Computed values

Formula, Symmetry, Case, Theory, Remark, Lattice thermal conductivity in its best direction at 300 K by the Boltzmann equation in r2SCAN+U [W/(m K)], Mean lattice thermal conductivity with one isotope of each element at 300 K by the Boltzmann equation in r2SCAN+U [W/(m K)], Lattice thermal conductivity along a at 300 K by the Boltzmann equation in r2SCAN+U [W/(m K)], Lattice thermal conductivity along b at 300 K by the Boltzmann equation in r2SCAN+U [W/(m K)], Lattice thermal conductivity along c at 300 K by the Boltzmann equation in r2SCAN+U [W/(m K)]
Dy₂MnTcO₆, P2₁/c, temperature: 300, r2SCAN+U, without scattering by spins, 2.97, 2.83, 2.83, 2.97, 2.68
double perovskite Ba₂NiMoO₆, Fm3̄m, temperature: 300, r2SCAN+U, without scattering by spins, 6.60, 6.71, 6.60, 6.60, 6.60